Computed values

| compound | symmetry | method | lowest q = 0 optical phonon frequency ν_opt (minus sign if imaginary) [cm-1] |
|---|---|---|---|
| Hf4Mo | R-3m | HSE06 | 70.38 |